DFT results

- InTi2ScC (P4/mmm): DFT-PBEsol elastic constant C33 286.8 GPa, elastic constant C44 86.53 GPa, Poisson's ratio (Hill average) 0.206, longitudinal speed of sound in a polycrystal 6.983 km/s, transverse speed of sound in a polycrystal 4.248 km/s, elastic Debye temperature 556.3 K
- LaIr5Al2 (I4/mmm): DFT-PBEsol elastic constant C33 333.9 GPa, elastic constant C44 117.6 GPa, Poisson's ratio (Hill average) 0.281, longitudinal speed of sound in a polycrystal 4.835 km/s, transverse speed of sound in a polycrystal 2.670 km/s, elastic Debye temperature 356.5 K
- In3Ru2Sc3 (P-62m): DFT-PBEsol elastic constant C33 156.1 GPa, elastic constant C44 45.74 GPa, Poisson's ratio (Hill average) 0.308, longitudinal speed of sound in a polycrystal 4.705 km/s, transverse speed of sound in a polycrystal 2.480 km/s, elastic Debye temperature 308.4 K
- NbTi5C3N3 (P3m1): DFT-PBEsol elastic constant C33 530.6 GPa, elastic constant C44 216.0 GPa, Poisson's ratio (Hill average) 0.215, longitudinal speed of sound in a polycrystal 9.840 km/s, transverse speed of sound in a polycrystal 5.926 km/s, elastic Debye temperature 911.8 K
- V2SnBaO8 (P-3m1): DFT-PBEsol elastic constant C33 98.18 GPa, elastic constant C44 21.37 GPa, Poisson's ratio (Hill average) 0.339, longitudinal speed of sound in a polycrystal 5.065 km/s, transverse speed of sound in a polycrystal 2.497 km/s, elastic Debye temperature 329.7 K
- BiInNi (P6_3mc): DFT-HSE06 elastic constant C33 103.6 GPa, elastic constant C44 28.06 GPa, Poisson's ratio (Hill average) 0.338, longitudinal speed of sound in a polycrystal 3.258 km/s, transverse speed of sound in a polycrystal 1.611 km/s, elastic Debye temperature 192.2 K
- Nb3TiTa2 (R-3m): DFT-PBEsol elastic constant C33 232.1 GPa, elastic constant C44 51.35 GPa, Poisson's ratio (Hill average) 0.362, longitudinal speed of sound in a polycrystal 4.864 km/s, transverse speed of sound in a polycrystal 2.260 km/s, elastic Debye temperature 290.9 K
- RhIr2Mg6 (P-3m1): DFT-PBEsol elastic constant C33 178.7 GPa, elastic constant C44 41.07 GPa, Poisson's ratio (Hill average) 0.285, longitudinal speed of sound in a polycrystal 4.692 km/s, transverse speed of sound in a polycrystal 2.572 km/s, elastic Debye temperature 337.2 K